When ZnCoO5P (space group P-1) is calculated with hybrid DFT (HSE06), the calculated bandgap energy is 3.06 eV.
We ran hybrid DFT (HSE06) on TlMnSe2O8 (space group C2/m) and found that its calculated bandgap energy is 2.65 eV.
We ran hybrid DFT (HSE06) on Ta2O9S2 (space group P21/c) and found that its calculated bandgap energy is 3.97 eV.
We ran hybrid DFT (HSE06) on RbNd2CuS4 (space group Cmcm) (remark: 4f levels left out) and found that its calculated bandgap energy is 1.83 eV.
We ran hybrid DFT (HSE06) on PaTl2KBr8 (space group P2/m) and found that its calculated bandgap energy is 2.08 eV.
When BaV10S16 (space group P-1) is calculated with DFT (r2SCAN), the calculated bandgap energy is 0.00 eV.
When K3RbAs2O5 (space group Cm) is calculated with hybrid DFT (HSE06), the calculated bandgap energy is 4.55 eV.
We ran DFT (r2SCAN) on Ga2ZnAu6 (space group C2/m) and found that its calculated bandgap energy is 0.00 eV.